Computed values

Formula & Space group & Case & Theory & Surface energy per unit area [J/m²] \\
\hline
GeSiCSn & Pmm2 & (010) surface, 9.4 Å film & r²SCAN & 1.23 \\
ScMoC$_{2}$ (11-20) & P6$_{3}$/mmc & film thickness 6.2 Å & r²SCAN & 2.72 \\